DFT results

crystal & symmetry & case & theory & remark & result \\
\hline
IrTeSe & Pnma, #62 & - & r2SCAN & - & V/N 22.6 Å^3/atom \\
K2SrBeI4Br2 & Cmc2_1, #36 & - & r2SCAN & - & ρ 3.55 g/cm³; decomposition energy (negative if stable) 26 meV atom⁻¹; crystal binding energy relative to isolated atoms 3.10 eV/atom \\
TlAl3Te5 & P21 & - & r2SCAN & - & shear modulus G 12 GPa; E 30 GPa \\
YTi3O6 & Ia-3, #206 & - & r2SCAN+U & - & formation energy per atom -3.30 eV/atom \\
KHg2NbMo2Te2Se4 & Cmcm, #63 & - & r2SCAN+rVV10 & - & total magnetic moment per atom 0.00 μB per atom \\
LaDyTi2O5S2 & Cmmm & - & r2SCAN & - & V/N 15.5 Å^3/atom \\
La4Ti3O12 & R-3, #148 & - & r2SCAN & - & lattice thermal conductivity along the a axis at 300 K from the Boltzmann transport equation with r2SCAN 2.88 W/(m K); κ_ph(300 K) parallel to b from the Peierls–Boltzmann equation at the r²SCAN level 2.88 W/(m K); lattice thermal conductivity along [001] at 300 K obtained by solving the BTE with r2SCAN force constants 2.65 W/(m K); mean free path above which phonons carry half of the heat at 300 K (Boltzmann transport, r²SCAN) 24.0 nm; Tr(κ_L)/3 of the isotopically pure material at 300 K (BTE, r2SCAN functional) 2.80 W/(m K); four-phonon contribution to the total scattering rate of heat-carrying phonons at 300 K (BTE, r2SCAN) 12.1 % \\
TlRhSe2 & R-3m, #166 & - & r2SCAN & - & V/N 22.8 Å^3/atom \\
TiFeRhAl & P4/nmm, #129 & - & r2SCAN & - & V/N 12.9 Å^3/atom \\
RuBe3 & Pmma, #51 & - & r2SCAN & - & computed E_gap 0.13 eV \\
AlNbO3 & P-1, #2 & - & r2SCAN & - & formation energy per atom -2.80 eV/atom \\
AcMoN3 & R3c, #161 & temperature: 300 & Boltzmann equation in PET-MAD, on a structure that the potential relaxed and DFT didn't & - & directionally averaged lattice contribution to the thermal conductivity at 300 K (MLFF + BTE) 5.29 W/(m K); BTE-calculated κ_latt in the direction of easiest heat flow at 300 K (ML interatomic potential) 5.50 W/(m K); MLIP-BTE phonon thermal conductivity at 300 K, minimised over all directions 4.86 W/(m K); max/min LTC anisotropy at 300 K (MLIP-BTE) 1.13; Tr(κ_L)/3 of the isotope-pure crystal at 300 K from the phonon Boltzmann equation with an ML interatomic potential 5.31 W/(m K); average phonon linewidth as a percentage of frequency at 300 K from a BTE calculation with a machine learning potential (MLP) 2.49 % \\
Sc2RhIr & P4/mmm, #123 & - & PBEsol & - & bulk modulus K 169 GPa \\
KFeS2 & P2_1/c, #14 & temperature: 300 & Boltzmann equation in the hybrid HSE06 & without scattering by spins & average lattice thermal conductivity at 300 K (HSE06) 0.65 W/(m K); smallest principal value of the HSE06 BTE lattice thermal conductivity tensor at 300 K 0.44 W/(m K); κ_L anisotropy (max/min) at 300 K from the HSE06 phonon BTE 1.93 \\
Li3TaMo2Os2Ir4 & P-3m1 & - & r2SCAN+rVV10 & - & total magnetic moment per atom 0.00 μB per atom \\
Ag2MgGeTe4 & I-42m, #121 & - & HSE06 & - & computed E_g (direct) 0.78 eV \\
LuScO3 & P6_3cm, #185 & - & HSE06 & - & computed E_gap 4.71 eV \\
Cu2InBS4(102) slab & I-4, #82 & - & r2SCAN & - & surface formation energy 0.48 J/m2 \\
GdBiFe2O6 & R3 & (01-15) surface & r2SCAN & - & surface formation energy 1.05 J/m2 \\
Cu4MgNb2Te8 & P-4m2, #115 & - & strained cells' levels (r2SCAN, without spin-orbit coupling) & - & hole deformation potential 1.6 eV \\
Zn3InNS3 & R3m, #160 & - & the RPA on the rivals' mixture (on r2SCAN's orbitals) & - & E_RPA(compound) − E_RPA(competing phases) 45 meV atom⁻¹ \\
OsAl2 & I4/mmm & - & r2SCAN & - & computed E_gap 0.46 eV \\
Li3SnGe2(110) slab & I4_1/a, #88 & - & r2SCAN+rVV10 & - & surface formation energy 0.66 J/m2 \\
Cu8Al2Si & C2/m & - & r2SCAN & - & ρ 7.43 g/cm³; decomposition energy (negative if stable) 32 meV atom⁻¹; crystal binding energy relative to isolated atoms 4.05 eV/atom; density of states at the Fermi level 0.25 per eV per atom \\
HgTe3 & C2 & - & r2SCAN+rVV10 & - & V/N 32.3 Å^3/atom \\
CaNdO2 & I4_1/amd, #141 & - & r2SCAN & 4f levels left out & computed E_gap 0.00 eV \\
La3IrO & Pnma, #62 & - & r2SCAN & - & formation energy per atom -1.63 eV/atom \\
VMo2 & P-3m1 & (11-20) surface & r2SCAN & - & surface formation energy 3.05 J/m2 \\
CsNdCuTe3(011) slab & Cmcm, #63 & - & r2SCAN+rVV10 & - & workfunction 5.21 eV \\
Ga3GeCN3 & Pmn2_1, #31 & - & evGW0 & - & computed E_gap 3.44 eV \\
Cu3WSbTe3 & R3m & - & r2SCAN & - & shear modulus G 23 GPa; E 58 GPa \\
CsAlTiO4 & Pna2_1, #33 & - & r2SCAN+rVV10 & - & formation energy per atom -3.10 eV/atom \\